{"compound": "Ge₅Si₇", "space_group": "Pm, no. 6", "system": "arsenic dopant on a germanium site (AsGe) (site 1 of 5), 1 in every 10 substituted", "method": "SG4", "remark": "doubtful: it includes the strain energy of another functional's geometry", "substitution energy [eV]": 0.50}